At the r²SCAN molecular dynamics level, one impact of a neutral 6.8 eV Xe atom on bare (111) face of Pt (30° off-normal incidence, aimed along a line 1.24 Å from one top-layer Pt atom and 1.32 Å from another, substrate temperature 0 K) (remark: one trajectory, not a mean) shows a greatest depth of the Xe (below the host's highest atom, negative above it) of -1.95 Å, a closest approach of the projectile to any Pt atom of 2.11 Å and a greatest recoil energy of any of the slab's Pt atoms of 2.19 eV.